DFT results

## bare W(110) slab, tetrakis(tert-butoxo)hafnium adsorbed on a full inhibitor layer of butanethiol (bound by BuSH → C4H9S* + ½ H2; 6.1 per nm²), less one molecule per cell,, 1.48 nm² cell
transition-state theory on rev-vdW-DF2//r2SCAN+rVV10 results
remark: not checked against measurements; the reference layer relaxed to a lower form; with estimated vibrations
log10 of the rate constant of molecular desorption in s⁻¹ (150 °C): 11.8

## bare Pt(111) slab, reaction [C4H9O3P]H* + MoCl5 → [C4H9O3P]MoCl4* + HCl at a full inhibitor layer of butylphosphonic acid (bound by BuPO3H2 → PC4H10O3* + ½ H2; 4.8 per nm²), 1.67 nm² cell
optB88-vdW//r2SCAN+rVV10 results
remark: not checked against measurements; a chelated product may be lower
reaction energy (from the separated reactants to the separated products): 0.43 eV

## amorphous HfO<sub>2</sub> film surface with an areal OH density of 6.7/nm², reaction HfCl4 → HfCl3* + Cl* at a full inhibitor layer of butyl(dimethylamino)dimethylsilane (bound by SiMe2(nBu)(NMe2) + H* → SiC6H15* + C2H7N; 2.5 per nm²), less one molecule per cell,, 1.19 nm² cell
r2SCAN+rVV10 results
remark: an unconfirmed saddle; one patch of a glass that a learned potential made
reacting Hf-O distance at the transition state: 3.20 Å
reacting Cl-Hf distance at the transition state (shorter of two): 2.62 Å
reacting Cl-Hf distance at the transition state (longer of two): 3.91 Å

## bare Mo(110) slab, reaction MoF6 → MoF4* + F* + F* at a full inhibitor layer of bis(dimethylamino)dimethylsilane (bound by SiMe2(NMe2)2 → SiC6H17N2* + ½ H2; 2.0 per nm²), 1.54 nm² cell, gas at 10 Pa
transition-state theory on optB88-vdW//r2SCAN+rVV10 results
remark: not checked against measurements; an upper limit; the adsorbed precursor is ionized, so this holds only at about one per cell; the inhibitors move aside, over an unknown barrier; with estimated vibrations
log10 of the net rate per site in s⁻¹, ignoring competing reactions (250 °C): 4.2
log10 of the net rate per site in s⁻¹, ignoring competing reactions (400 °C): 4.1
log10 of the net rate per site in s⁻¹, ignoring competing reactions (550 °C): 4.1

## Ru(0001) with a (2×2) overlayer of 0.25 ML O in hcp hollow sites, MoCl5 adsorbed on a full inhibitor layer of (dimethylamino)trimethylsilane (bound by SiMe3(NMe2) → SiC3H9* + C2H6N*; 1.1 per nm²), less one molecule per cell,, 1.76 nm² cell
transition-state theory on optB88-vdW//r2SCAN+rVV10 results
remark: not checked against measurements; with estimated vibrations
Arrhenius activation energy of molecular desorption (400 °C): 3.88 eV
log10 of the rate constant of molecular desorption in s⁻¹ (250 °C): -18.7
log10 of the rate constant of molecular desorption in s⁻¹ (400 °C): -10.3
log10 of the rate constant of molecular desorption in s⁻¹ (550 °C): -5.0

## methyl-functionalized amorphous SiO<sub>2</sub> (model of SiOCH) with 2.8 Si-CH<sub>3</sub>/nm² and 1.4 OH/nm², tricarbonyl(trimethylenemethane)ruthenium adsorbed on a full inhibitor layer of (tert-butyl)(dimethylamino)dimethylsilane (bound by SiMe2(tBu)(NMe2) + H* → SiC6H15* + C2H7N; 0.7 per nm²), 1.45 nm² cell
transition-state theory on HSE06-D3(BJ)//r2SCAN+rVV10 results
remark: not checked against measurements; one patch of a glass that a learned potential made; the slab may have a lower form; with estimated vibrations
log10 of the rate constant of molecular desorption in s⁻¹ (150 °C): 11.3
log10 of the rate constant of molecular desorption in s⁻¹ (250 °C): 12.5

## TiN (100), bare, Mo(CO)6 adsorbed on a full inhibitor layer of CF3COOH (bound by CF3COOH → C2O2F3* + ½ H2; 5.6 per nm²), 1.78 nm² cell
optB88-vdW//r2SCAN+rVV10 results
remark: not checked against measurements
molecular adsorption energy (negative if bound): -0.45 eV

## OH-covered Cu<sub>2</sub>O(100) (5.6 bridging OH per nm²), a model for native Cu oxide, reaction O-H* + MoO2(acac)2 → O-MoO2(acac)* + Hacac (MoO2(acac)2 = bis(acetylacetonato)dioxomolybdenum), 1.43 nm² cell
rev-vdW-DF2//r2SCAN+rVV10 results
remark: not checked against measurements; a structure isn't fully relaxed
reaction energy (from the separated reactants to the adsorbed products): -0.84 eV
desorption energy of the gaseous product: 0.23 eV

## amorphous MoO3 with 4.1 OH per nm² (a model of molybdenum's native oxide), reaction O-H* + Mo(C6H6)2 → O-Mo(C6H6)(C6H6·H)*, 1.46 nm² cell, gas at 10 Pa
transition-state theory on HSE06-D3(BJ)//r2SCAN+rVV10 results
remark: r2SCAN+rVV10 missed its lab check on sticking probabilities; a higher saddle may lie on the way; a lower path may exist; a structure isn't fully relaxed; an unconfirmed saddle; an upper limit; one patch of a glass that a learned potential made; the product can fall back, so it assumes a further step that takes 1 s; with estimated vibrations
log10 of the net rate per site in s⁻¹, ignoring competing reactions (150 °C): -0.9
log10 of the net rate per site in s⁻¹, ignoring competing reactions (250 °C): 0.5
log10 of the net rate per site in s⁻¹, ignoring competing reactions (350 °C): 0.6
log10 of the net rate per site in s⁻¹, ignoring competing reactions (450 °C): 0.6

## wurtzite-structure (B4) CoO(0001) with 5.7 bridging OH per nm², standing in for the native oxide of cobalt, bis(tert-butylimido)bis(dimethylamido)molybdenum adsorbed, 1.40 nm² cell
r2SCAN+rVV10 results
change in the cell's dipole moment on adsorption (positive if its positive end points outward): 0.55 e Å
zero-point correction to the adsorption energy: 0.13 eV
harmonic entropy of adsorption (250 °C, 1 bar): -292 J/(mol K)

## native-oxide model for ruthenium consisting of a disordered RuO<sub>2</sub> layer on Ru(0001) with 3.8 OH per square nanometre, isopropoxodimethylaluminium adsorbed, 1.57 nm² cell
r2SCAN+rVV10 results
remark: a lower, reacted state exists; one patch of a glass that a learned potential made; the adsorbed molecule has a nearly broken bond; the reference surface relaxed to a lower form
change in the cell's dipole moment on adsorption (positive if its positive end points outward): 0.32 e Å
change in work function on adsorption: -0.37 eV
zero-point correction to the adsorption energy: 0.11 eV
harmonic entropy of adsorption (250 °C, 1 bar): -247 J/(mol K)

## β-Si3N4(0001) with 6.0 OH and 6.0 NH per nm², carrying the product of O-H* + Ru(PhEt)(Et-chd) → O-Ru(PhEt)(Et-chd·H)*, reaction Ru(PhEt)(Et-chd·H)* + H2 → RuH(PhEt)(Et-chd·H)* + H* (with that H on an atom that held the fragment), 1.50 nm² cell
ωB97M-V//r2SCAN+rVV10 results
remark: not checked against measurements; a lower path may exist; the slab has a lower form
activation barrier (from the adsorbed state): 0.92 eV
transition-state energy (relative to the separated reactants): 0.83 eV

## bare Cu(111), reaction Ru(tmm)(CO)3 → Ru(tmm)(CO)2* + CO* (Ru(tmm)(CO)3 = tricarbonyl(trimethylenemethane)ruthenium) at a full inhibitor layer of butyl(dimethylamino)dimethylsilane (bound by SiMe2(nBu)(NMe2) → SiC8H20N* + ½ H2; 1.3 per nm²), 1.48 nm² cell
r2SCAN+rVV10 results
remark: not checked against measurements; the inhibitors move aside, over an unknown barrier
reaction energy (from the separated reactants to the adsorbed products): -0.88 eV

## clean WC(0001) (W-terminated), MoO2Cl2 adsorbed on a full inhibitor layer of (dimethylamino)trimethylsilane (bound by SiMe3(NMe2) → SiC4H12N* + CH3*; 1.1 per nm²), 0.88 nm² cell
transition-state theory on r2SCAN+rVV10 results
remark: not checked against measurements; with estimated vibrations
Arrhenius activation energy of molecular desorption (400 °C): 3.60 eV
log10 of the prefactor of molecular desorption in s⁻¹ (400 °C): 18.4
log10 of the rate constant of molecular desorption in s⁻¹ (250 °C): -16.3
log10 of the rate constant of molecular desorption in s⁻¹ (400 °C): -8.5
log10 of the rate constant of molecular desorption in s⁻¹ (550 °C): -3.6

## (0001) facet of hexagonal La<sub>2</sub>O<sub>3</sub> bearing 10.0 hydroxyl (OH) groups per square nanometer, reaction HfCl4 → HfCl3* + Cl* at a full inhibitor layer of aniline (bound by aniline + OH* → C6H6N* + H2O; 3.3 per nm²), 1.20 nm² cell
HSE06-D3(BJ)//r2SCAN+rVV10 results
remark: not checked against measurements; a surface atom is drawn up, over an unknown barrier; other bonds change too; the slab has a lower form; the surface has many forms, and lower ones may exist
reaction energy (from the separated reactants to the adsorbed products): -1.39 eV

## H-covered Si<sub>0.5</sub>Ge<sub>0.5</sub>(100)-(2×1) in which both atoms of every dimer carry one H each, reaction Si-H* + MoO2Cl2 → Si-Cl* + MoHO2Cl, 1.22 nm² cell
rev-vdW-DF2//r2SCAN+rVV10 results
remark: not checked against measurements; one random arrangement of the alloy
reaction energy (from the separated reactants to the adsorbed products): 0.10 eV
reaction energy (from the separated reactants to the separated products): 0.48 eV
desorption energy of the gaseous product: 0.39 eV

## bare Co(0001) slab, bis(acetylacetonato)dicarbonylruthenium adsorbed, 1.47 nm² cell
rev-vdW-DF2//r2SCAN+rVV10 results
remark: this method missed its lab check on desorption; crowded by its periodic images; the adsorbed molecule has a nearly broken bond
molecular adsorption energy (negative if bound): -1.78 eV

## bare Si-Co-Si-terminated CoSi<sub>2</sub>(111) surface, reaction Hf(NMe2)4 → Hf(NMe2)3* + NMe2* (Hf(NMe2)4 = tetrakis(dimethylamido)hafnium) at a full inhibitor layer of butanethiol (bound by BuSH → C4H9S* + H*; 3.6 per nm²), less one molecule per cell,, 1.10 nm² cell, gas at 10 Pa
transition-state theory on rev-vdW-DF2//r2SCAN+rVV10 results
remark: not checked against measurements; an unconfirmed saddle; with estimated vibrations
log10 of the rate constant of the reaction from the adsorbed state in s⁻¹ (250 °C): -9.0

## a-WO<sub>3</sub> surface (4.1 OH nm⁻²) representing the native oxide of tungsten, reaction MoCl5 → MoCl4* + Cl* at a full inhibitor layer of acetic acid (bound by AcOH + OH* → C2H3O2* + H2O; 3.4 per nm²), 1.46 nm² cell, gas at 10 Pa
transition-state theory on optB88-vdW//r2SCAN+rVV10 results
remark: not checked against measurements; one patch of a glass that a learned potential made; the product can fall back, so it assumes a further step that takes 1 s; with estimated vibrations
log10 of the net rate per site in s⁻¹, ignoring competing reactions (250 °C): 0.0
log10 of the net rate per site in s⁻¹, ignoring competing reactions (400 °C): -3.0
log10 of the net rate per site in s⁻¹, ignoring competing reactions (550 °C): -4.9

## amorphous Al<sub>2</sub>O<sub>3</sub> film surface with an areal OH density of 7.2/nm², reaction O-H* + SiH2Cl2 → O-SiH2Cl* + HCl, 1.11 nm² cell
ωB97M-V//r2SCAN+rVV10 results
remark: r2SCAN+rVV10 missed its lab check on barriers; a lower path may exist; an adduct forms first, over the path's highest saddle; one patch of a glass that a learned potential made; other bonds change too; the saddle covers only part of the step; the slab has a lower form
transition-state energy (relative to the separated reactants, after an earlier step): -0.97 eV

## hydroxylated rutile SnO<sub>2</sub>(110), with 4.7 terminal OH and 4.7 bridging OH per nm², HfCl4 adsorbed on a full inhibitor layer of (dimethylamino)trimethylsilane (bound by SiMe3(NMe2) + H* → SiC3H9* + C2H7N; 2.3 per nm²), 1.29 nm² cell, gas at 10 Pa
transition-state theory on HSE06-D3(BJ)//r2SCAN+rVV10 results
remark: not checked against measurements; sensitive to the slab's thickness; with estimated vibrations
log10 of the equilibrium fractional coverage by the intact molecule, ignoring reactions (250 °C): -9.4